HSE06 + spin-orbit coupling predicts that electrons as charge carriers in Pb<sub>4</sub>Zr<sub>3</sub>TiO<sub>12</sub> (space group Cm, #8) has a largest ratio of power factor to scattering time at room temperature with a thermopower of at least 100 μV/K in magnitude of 4.9 ×10¹⁰ W/(m K² s).
r²SCAN+rVV10 gives Ba<sub>3</sub>Se<sub>2</sub>S (space group P-3m1, #164) (T/K = 600) an upper cut-off frequency enclosing 50% of the integrated spectral thermal conductivity κ(ω) for 100 nm grains of 57 1/cm and an upper cut-off frequency enclosing 90% of the integrated spectral thermal conductivity κ(ω) for 100 nm grains of 93 1/cm.
r2SCAN predicts that orthorhombic Ru<sub>2</sub>Si<sub>3</sub> has a specific heat at constant volume at 298 K of 0.370 J/(g K).
r²SCAN+U gives Bi<sub>2</sub>FeInO<sub>6</sub> (space group R3, #146) (T/K = 300) a cubic-to-harmonic force ratio in percent at classical thermal displacements of 16, a percent of heat-carrying phonon scattering due to four-phonon processes of 14 and a tunnelling contribution as a percentage of thermal conductivity of 18.